crystal  symmetry  functional  result
La2Ni2Ga  No. 15  r2SCAN  mean Bader charge on lanthanum atoms 1.18 e; mean Bader charge on nickel atoms -0.84 e; mean Bader charge on gallium atoms -0.69 e
Li4Y3USe8  No. 166  r2SCAN  mean Bader charge on lithium atoms 0.91 e; mean Bader charge on yttrium atoms 1.96 e; mean Bader charge on uranium atoms 1.83 e; mean Bader charge on selenium atoms -1.42 e
C8H22N8NiO10  P-1  r²SCAN+rVV10  mean Bader charge on nickel atoms 1.39 e; mean Bader charge on carbon atoms 1.29 e; mean Bader charge on oxygen atoms -1.27 e; mean Bader charge on nitrogen atoms -1.07 e; mean Bader charge on hydrogen atoms 0.44 e
C14H10ClNO2  No. 9  r²SCAN+rVV10  mean Bader charge on carbon atoms 0.19 e; mean Bader charge on hydrogen atoms 0.12 e; mean Bader charge on oxygen atoms -1.17 e; mean Bader charge on nitrogen atoms -1.29 e; mean Bader charge on chlorine atoms -0.26 e
Sc2SbS  No. 160  r2SCAN  mean Bader charge on scandium atoms 1.57 e; mean Bader charge on antimony atoms -1.49 e; mean Bader charge on sulfur atoms -1.65 e
Co3Pd3Pt2  No. 65  r2SCAN  mean Bader charge on cobalt atoms 0.56 e; mean Bader charge on palladium atoms -0.17 e; mean Bader charge on platinum atoms -0.58 e
Cs2PaO4  No. 139  r2SCAN  mean Bader charge on cesium atoms 0.85 e; mean Bader charge on protactinium atoms 2.94 e; mean Bader charge on oxygen atoms -1.16 e
Mg11In9Ga4  Cmmm  r2SCAN  mean Bader charge on magnesium atoms 1.47 e; mean Bader charge on indium atoms -1.10 e; mean Bader charge on gallium atoms -1.55 e
Mn2Pd3Pt7  No. 69  r2SCAN  mean Bader charge on manganese atoms 1.09 e; mean Bader charge on palladium atoms -0.01 e; mean Bader charge on platinum atoms -0.31 e
Y5Rh15B4  No. 123  r2SCAN  mean Bader charge on yttrium atoms 1.74 e; mean Bader charge on rhodium atoms -0.57 e; mean Bader charge on boron atoms -0.04 e
PdO2  R-3m  r²SCAN+rVV10  mean Bader charge on palladium atoms 1.49 e; mean Bader charge on oxygen atoms -0.75 e
BaGa2Cl8  P2/c  r²SCAN+rVV10  mean Bader charge on barium atoms 1.64 e; mean Bader charge on gallium atoms 1.65 e; mean Bader charge on chlorine atoms -0.62 e
W2BeB  No. 38  r2SCAN  mean Bader charge on tungsten atoms 0.17 e; mean Bader charge on beryllium atoms 1.42 e; mean Bader charge on boron atoms -1.76 e
Ni3Cu  No. 139  r2SCAN  mean Bader charge on nickel atoms -0.01 e; mean Bader charge on copper atoms 0.04 e
PtAgZn4  C2/m  r2SCAN  mean Bader charge on platinum atoms -0.93 e; mean Bader charge on silver atoms -0.34 e; mean Bader charge on zinc atoms 0.32 e
Rb4RuO4  C2/m  r2SCAN  mean Bader charge on rubidium atoms 0.82 e; mean Bader charge on ruthenium atoms 1.42 e; mean Bader charge on oxygen atoms -1.17 e
MgVF6  C2  r²SCAN+U  mean Bader charge on magnesium atoms 1.81 e; mean Bader charge on vanadium atoms 2.47 e; mean Bader charge on fluorine atoms -0.71 e
Y2Au3Al5  Cmc21  r2SCAN  mean Bader charge on yttrium atoms 1.65 e; mean Bader charge on gold atoms -3.26 e; mean Bader charge on aluminum atoms 1.29 e
CaPtSi  No. 198  r2SCAN  mean Bader charge on calcium atoms 1.44 e; mean Bader charge on platinum atoms -2.38 e; mean Bader charge on silicon atoms 0.93 e
Nb3SI4Cl3  P3m1  r²SCAN+rVV10  mean Bader charge on niobium atoms 1.51 e; mean Bader charge on sulfur atoms -0.88 e; mean Bader charge on iodine atoms -0.46 e; mean Bader charge on chlorine atoms -0.60 e
ScRu2Sb  Fm-3m  r2SCAN  mean Bader charge on scandium atoms 1.51 e; mean Bader charge on ruthenium atoms -0.83 e; mean Bader charge on antimony atoms 0.15 e
Rh10GeAs4  R-3m  r2SCAN  mean Bader charge on rhodium atoms -0.14 e; mean Bader charge on germanium atoms 0.52 e; mean Bader charge on arsenic atoms 0.22 e
NiMnNp2S5  No. 36  r2SCAN  mean Bader charge on nickel atoms 0.55 e; mean Bader charge on manganese atoms 1.26 e; mean Bader charge on neptunium atoms 1.89 e; mean Bader charge on sulfur atoms -1.12 e
Zr2Rh2Au  No. 127  r2SCAN  mean Bader charge on zirconium atoms 1.70 e; mean Bader charge on rhodium atoms -1.28 e; mean Bader charge on gold atoms -0.84 e
Zr3Fe  No. 71  r2SCAN  mean Bader charge on zirconium atoms 0.58 e; mean Bader charge on iron atoms -1.73 e
TlBrCl4  No. 15  r²SCAN+rVV10  mean Bader charge on thallium atoms 1.37 e; mean Bader charge on bromine atoms 0.20 e; mean Bader charge on chlorine atoms -0.39 e
Mg4B2S6O25  P-3  r2SCAN  mean Bader charge on magnesium atoms 1.80 e; mean Bader charge on boron atoms 2.48 e; mean Bader charge on sulfur atoms 4.14 e; mean Bader charge on oxygen atoms -1.48 e
Ca4In5Ga2  No. 10  r2SCAN  mean Bader charge on calcium atoms 1.32 e; mean Bader charge on indium atoms -0.69 e; mean Bader charge on gallium atoms -0.92 e
FeRu3  No. 59  r2SCAN  mean Bader charge on iron atoms 0.47 e; mean Bader charge on ruthenium atoms -0.16 e
Ca4Ag2In  No. 194  r2SCAN  mean Bader charge on calcium atoms 1.29 e; mean Bader charge on silver atoms -1.43 e; mean Bader charge on indium atoms -2.31 e
Hf3Zr4Co2  No. 12  r2SCAN  mean Bader charge on hafnium atoms 0.54 e; mean Bader charge on zirconium atoms 0.60 e; mean Bader charge on cobalt atoms -2.01 e
Sr2Ag2In  No. 15  r2SCAN  mean Bader charge on strontium atoms 1.32 e; mean Bader charge on silver atoms -0.90 e; mean Bader charge on indium atoms -0.84 e